Computed values

According to B2GP-PLYP-D3(BJ)//ωB97X-D3(BJ), the gas-phase dissociation IrMe2 → IrMe + CH3 (remark: not checked against measurements) has a bond dissociation energy at 0 K of 2.63 eV.
According to ωB97M-V//r²SCAN+rVV10, the reaction Al(CH3)3(g) → Al(CH3)2* + CH3* (dissociative adsorption; Al(CH3)2 goes to the N atom and CH3 to the Al atom) at two bonded surface atoms (bare Al and bare N) on clean (10-10)-oriented AlN surface (cell cross-section 1.23 nm² parallel to the surface) (remark: not checked against measurements) has an adsorption energy before reaction (negative if bound) of -3.06 eV and a reaction energy (from the separated reactants to the product) of -3.17 eV.
According to harmonic transition-state theory on r²SCAN+rVV10//rev-vdW-DF2, the reaction Ti(N(CH3)2)N* → Ti(N(CH3)2)* + N* on N/Ti-terminated TiN(100) (remark: the same calculation in rev-vdW-DF2 missed its lab check on barriers) has a log10 of the forward rate constant in s⁻¹ (200 °C) of -22.2, a log10 of the forward rate constant in s⁻¹ (300 °C) of -15.9, a log10 of the forward rate constant in s⁻¹ (400 °C) of -11.5 and a log10 of the backward rate constant in s⁻¹ (300 °C, per site at unit coverages) of 11.0.
According to RPBE ΔSCF on r²SCAN+rVV10 geometries, a C atom (bonded to O and S, and to Ir of the surface) of intact adsorbed COS on O-covered Ir(111) (0.25 ML, fcc sites, 2×2) (θ = 0.98 nm⁻²) (remark: its lab check passed, but had no case like this; at best metastable, as a reacted form is lower) has a core-level C 1s binding energy (from the Fermi level, calibrated to one measured line) of 285.51 eV.